Computed values

(ClF2)(AsF6) (C2/c), (100) surface by r2SCAN+rVV10 => specific surface energy 0.13 J/m2
CuSn₂SbTe₄ (R3m), carriers: holes, per-atom: 0.05 by r²SCAN => superconducting Tc at 0.05 holes/atom (r2SCAN) 0.6 K, anisotropic Tc at a doping of 0.05 holes per atom (r2SCAN) 0.6 K, electron-phonon coupling strength calculated with r2SCAN at a hole concentration of 0.05 per atom 0.46, r2SCAN logarithmically averaged phonon energy ħω_log at a doping of 0.05 holes per atom 7.1 meV